Simulation summary

missing gallium atom with added H near the interface of amorphous HfO2 on amorphous InGaZnO4, 1.0 Å into the a-InGaZnO4 from interface 1 / HISS (remark: one site in one model; includes a wider rearrangement of the stack; an unsure charge correction; its depth differs with its charge; the same calculation in HSE06 missed its lab check) / Fermi level above the amorphous InGaZnO4 VBM at which charge states +3 and +1 have equal formation energy: 1.74 eV / Fermi level above the amorphous InGaZnO4 VBM at which charge states +1 and 0 have equal formation energy: 2.49 eV